r²SCAN on HSE06 geometries run on wurtzite ZnO (P63mc), Cu on Zn's site next to a vacancy of Zn, charge -1, spin 1, about Cs symmetry, nucleus: Zn with 4 O at 1.96 to 2.01 Å, 3.28 Å from the atom with the most spin, mean of 2 alike finished: ⁶⁷Zn quadrupolar coupling constant C_Q = 6.02 MHz, spin-up minus spin-down electron count in the atom's Voronoi cell = 0.003 electrons